Computed values

Formula; Case; Functional; Remark; Work function of the adsorbate-covered surface [eV]
bare (0001)-oriented ruthenium surface; intact adsorbed NH3, adsorbed at a surface density of 0.99 × 10¹⁴ per cm²; r2SCAN on r2SCAN+rVV10 geometries; -; 4.22
bare Ir(111); intact adsorbed HfCp(NMe2)3, coverage 0.98 per nm²; r2SCAN on r2SCAN+rVV10 geometries; -; 3.32
Mo(110), with half a layer of O in threefold hollows (2×1); reacted SiHMe3 (split into C3H9Si (on O) and H (on Mo)), coverage 0.89 per nm²; r2SCAN on r2SCAN+rVV10 geometries; other products may be lower; 4.36